Q: What does SCAN give for W6IrNi (Pm-3, no. 200)?
A: The density of electronic states g(E) within roughly 0.2 eV on either side of the Fermi level is 1.080 states/eV per atom.

Q: What does HSE06 give for PdAuNiSn (P3m1, no. 156) (on the lattice of InAuNiSn)?
A: The density of electronic states g(E) within roughly 0.2 eV on either side of the Fermi level is 0.343 states/eV per atom and the ⟨vF⟩ is 6.465 10⁵ m/s.

Q: What does HSE12s give for La2NiP2 (I4/mmm)?
A: The density of electronic states g(E) within roughly 0.2 eV on either side of the Fermi level is 0.139 states/eV per atom.

Q: What does r2SCAN give for Al2TaC3 (P-3m1, no. 164) (+2% biaxial strain in the (10-10) plane, other dimensions held)?
A: The density of electronic states g(E) within roughly 0.2 eV on either side of the Fermi level is 0.278 states/eV per atom, the strain energy is 13.69 meV/atom and the mean biaxial stress (tension positive) is 10.18 GPa.